| compound | symmetry | functional | minimum direct band gap from QSGW with vertex corrections [eV] |
|---|---|---|---|
| AgAsSr | P63/mmc | QSGW with the vertex | 0.49 |